Simulation summary

ZnO:H (P6_3mc, N_H = 8.8×10²⁰ cm⁻³, substitutional on 2.08% of the O sublattice) (ordered doping, neutral 3m-symmetry centers, lattice parameters constrained to undoped r2SCAN values, excluding spin-orbit coupling) was studied in HSE06 on r2SCAN geometries (remark: not checked against measurements; another form is close in energy, and other methods may prefer it), where its number of free electrons per dopant equals 1.
Within r2SCAN, ZnO (P63mc) with Hf on 2.78% of the Zn sites (1.2×10²¹ cm⁻³) (periodic array of neutral dopants, at the undoped r2SCAN lattice, no spin-orbit coupling) (remark: not checked against measurements) is found to have a number of free electrons per dopant of 2.
germanium-doped R3m InGaZnO4 with a dopant concentration of 1.4×10²¹ cm⁻³ (11.1% of the gallium sites) (crystalline, Ga and Zn in distinct layers, ordered neutral dopants, lattice constants fixed at pristine r2SCAN values, SOC neglected) was studied in HSE06 on r2SCAN geometries (remark: not checked against measurements), where its number of free electrons per dopant equals 1 and its computed band gap of the undoped host equals 2.995 eV.
Ia-3 In2O3 containing 1.9×10²¹ Zr atoms/cm³ in place of 6.25% of the In atoms (periodic supercell, dopant charge state q = 0, site next to 6 O, undoped r2SCAN cell parameters, site point group 2, SOC not included) was studied in LAK on r2SCAN geometries (remark: not checked against measurements; another form is close in energy, and other methods may prefer it), where its number of free electrons per dopant equals 1.